r2SCAN+U gives Cl4 Cr1 Li1 (Imma, #74) a magnetic moment of 0.00 μ_B/atom.
r2SCAN meta-GGA predicts that O12 P4 Sb1 (P2₁, #4) has a magnetic moment of 0.06 μ_B/atom.
r2SCAN meta-GGA predicts that Cs2 Cu1 F6 Rb1 (Fm3̄m, #225) has a magnetic moment of 0.00 μ_B/atom.
r2SCAN+U+rVV10 predicts that Ag1 Cl6 Cr1 Rb2 (Fm3̄m, #225) has a magnetic moment of 0.00 μ_B/atom.
r2SCAN+U gives Ca1 La1 O6 Ti2 (P2, #3) a magnetic moment of 0.00 μ_B/atom.
r2SCAN meta-GGA predicts that ordered ScIn₀.₇₅Ga₀.₂₅ (P4/mmm, #123) has a magnetic moment of 0.00 μ_B/atom.
r2SCAN meta-GGA predicts that Fe1 Ir4 Ru3 (C2/m, #12) has a magnetic moment of 0.00 μ_B/atom.
r2SCAN meta-GGA gives Ba1 Be2 Cu1 F8 (C2/m, #12) a magnetic moment of 0.08 μ_B/atom.